Simulation summary

[r²SCAN+rVV10] C11H14O2S (P21): electron effective mass along b = 1.4 mₑ, effective mass m_n* for electrons 9° away from the a axis = 1.6 mₑ, m_e* (9° from c*) = 4.0 mₑ
[r²SCAN] Cs2Pd4U6S17 (No. 128): conduction-band effective mass parallel to the ab plane = 3.3 mₑ, electron effective mass along c = 4.2 mₑ
[r²SCAN+rVV10] C18H48GeSi4 (R3): conduction-band effective mass parallel to the ab plane = 0.90 mₑ, electron effective mass along c = 1.5 mₑ
[r²SCAN+rVV10] Rb2Sn2(NH3) (No. 14): electron effective mass along b = 0.34 mₑ, electron effective mass along c = 0.38 mₑ, effective mass of electrons normal to the (100) plane = 0.53 mₑ
[r²SCAN] LiTl2Rh3F12 (R-3m): conduction-band effective mass parallel to the ab plane = 4.8 mₑ
[r²SCAN] Al2CO (aluminum monoxycarbide) (No. 166): conduction-band effective mass parallel to the ab plane = 0.40 mₑ, electron effective mass along c = 0.22 mₑ
[r²SCAN+rVV10] ScPoI (No. 59): electron effective mass along b = 0.55 mₑ, effective electron mass in the a direction = 0.74 mₑ, electron effective mass along c = 2.0 mₑ
[r²SCAN] CdRhF5 (No. 15): electron effective mass along c = 0.62 mₑ, effective mass of electrons normal to the (100) plane = 11 mₑ, electron effective mass along b = 32 mₑ
[r²SCAN] K2CdPdO4 (No. 10): electron effective mass along b = 2.3 mₑ, m_e* at 5° from [101] = 2.7 mₑ, electron effective mass along [10−1] = 33 mₑ
[r²SCAN+rVV10] C12H8Br2FeN4 (No. 58): electron effective mass along c = 3.0 mₑ
[r²SCAN+rVV10] Ba3MnUS6 (No. 167): conduction-band effective mass parallel to the ab plane = 27 mₑ, electron effective mass along c = 26 mₑ
[r²SCAN+rVV10] P2S7 (P21/c): effective mass m_n* for electrons 2° away from the a axis = 0.79 mₑ, m_e* (2° from c*) = 2.3 mₑ, electron effective mass along b = 5.8 mₑ
[r²SCAN] Y2Bi2O7 (No. 8): electron effective mass along b = 1.8 mₑ, m_e* at 14° from [101] = 2.4 mₑ, m_e* at 5° from [10−1] = 4.8 mₑ
[r²SCAN+U+rVV10] RbCoScCl6 (No. 5): electron effective mass along b = 13 mₑ, effective electron mass in the a direction = 23 mₑ
[r²SCAN+rVV10] Sn3Se2S2 (No. 12): m_e* at 31° from [101] = 0.23 mₑ, electron effective mass along b = 0.39 mₑ, m_e* at 14° from [10−1] = 0.71 mₑ
[r²SCAN+U] Li3In3CrCl8 (C2/m): electron effective mass along b = 0.39 mₑ, effective mass m_n* for electrons 6° away from the a axis = 0.40 mₑ, m_e* (6° from c*) = 0.54 mₑ
[r²SCAN+rVV10] C4H7CdN3O6S (No. 2): effective mass m_n* for electrons 4° away from the a axis = 6.0 mₑ, electron effective mass at 8° from the b axis = 49 mₑ
[r²SCAN+rVV10] Tl3CeU2Te6 (No. 12): electron effective mass along b = 22 mₑ, effective mass m_n* for electrons 20° away from the a axis = 30 mₑ
[r²SCAN] Na2ZnSiS4 (No. 82): conduction-band effective mass parallel to the ab plane = 0.32 mₑ, electron effective mass along c = 0.34 mₑ
[r²SCAN] Rb2ThUN4 (No. 10): electron effective mass along b = 3.5 mₑ, electron effective mass in a direction tilted 5 degrees from the c axis = 3.8 mₑ, effective mass of conduction electrons along a direction inclined 5° to the reciprocal lattice vector a* = 32 mₑ
[r²SCAN] SrAgAlF6 (No. 163): conduction-band effective mass parallel to the ab plane = 0.61 mₑ, electron effective mass along c = 0.66 mₑ
[r²SCAN+rVV10] BiAsSe3 (P21/m): electron effective mass along b = 0.14 mₑ, m_e* (5° from c*) = 0.35 mₑ, effective mass m_n* for electrons 5° away from the a axis = 0.53 mₑ
[r²SCAN+rVV10] C7H8Br2Pd (No. 62): effective electron mass in the a direction = 0.97 mₑ, electron effective mass along c = 2.2 mₑ, electron effective mass along b = 18 mₑ
[r²SCAN+rVV10] Li2NpPuBr8 (P-1): electron effective mass in a direction tilted 2 degrees from the c axis = 6.2 mₑ